Crystal, Symmetry, System, Method, Remark, Result
RbCrV2O7, P2/c, at 300 K, r2SCAN+U, -, median mean free path of heat carriers 15 nm; median group velocity of heat-carrying phonons 2.5 km/s; median phonon lifetime (heat-carrying modes) 7.4 ps
σ-Ta2Al, P42/mnm, at 600 K, r2SCAN, "metallic, and in good metals electrons carry most of the heat; the lattice part leaves out scattering by electrons, so may be too high", lattice thermal conductivity along the a axis 7.4 W/m·K; κ_lat (b axis) 7.4 W/m·K; LTC along the c-axis 15 W/m·K